compound; case; functional; remark; vertical level position in the gap measured from E_V, charge change 0 to -1 [eV]; vertical CTL (0 → -1) depth from the CBM [eV]; vertical level position in the gap measured from E_V, charge change -1 to 0 [eV]; vertical CTL (-1 → 0) depth from the CBM [eV]
Si₄N₂O₅ glass; W(Si) center, averaged over sites; DFT-HSE06; "this method missed its lab check in oxides; a learned potential made the glass; HSE06 spreads holes too much in silica"; 5.22; 0.24; 2.31; 3.14